Computed values

gaseous TaCl4(hfac)⁻, doublet, anion of: tetrachloro(hexafluoroacetylacetonato)tantalum by ωB97X-D3(BJ) => Hirshfeld charge on Ta 0.63 e, min. signed Hirshfeld charge on one Cl atom -0.26 e, max. Hirshfeld charge on one Cl atom -0.24 e, Hirshfeld charge of the hexafluoroacetylacetonato ligand -0.63 e, unpaired spin population on tantalum from Hirshfeld analysis 0.11, lowest Hirshfeld spin population on a single Cl atom 0.01